Formula, Space group, Method, Shear modulus [GPa], Young's modulus [GPa]
Zn5Zr3, "P4/mmm, No. 123", r2SCAN+rVV10, 33, 90